Calculations on an O atom (in C2H6AlO3; bonded to H, O and Al; donating an H bond to O) of the adsorbed product of the step O-AlMe2* + O3 → O-AlMe(CH2-OOOH)* (earlier: AlMe3 monomer binds at O-H and loses Me as CH4) on hydroxylated alpha-phase Al₂O₃ (0001) with 15.3 × 10¹⁴ bridging OH groups per cm² (adsorption density 0.73 nm⁻²) with r²SCAN on r²SCAN+rVV10 geometries (remark: the product may have lower forms) yield a Bader charge of O (ground state) of -0.77 e, a Bader charge of O (with the core hole, counting its charge) of -0.50 e and an adsorbate's gain of Bader electrons with the core hole (which overstates the charge transfer) of 0.15.
With r²SCAN on r²SCAN+rVV10 geometries, we obtain for a surface O atom (bonded to 2 Si, and to Al of the adsorbate; 1.5 Å below the adsorbate-free surface's top heavy atom) beside intact adsorbed AlMe2Cl on α-cristobalite SiO₂(101) surface with 4.9 Si-CH₃ groups per nm² (adsorption density 0.61 nm⁻²) a Bader charge of O (ground state) of -1.67 e and a Bader charge of O (with the core hole, counting its charge) of -0.96 e.
With r²SCAN, we obtain for a tin–vacancy defect pair (Sn_Hf–V_O) in monoclinic hafnium oxide (charge +2, on the O site with 3 Hf at 2.04 to 2.14 Å, atom: O with 3 Hf at 2.08 to 2.41 Å and 1 Sn at 2.13 Å, 2.1 Å from the defect) a Bader charge of O (ground state) of -1.34 e and a change in the Bader charge of O (from the perfect crystal) of 0.01 e.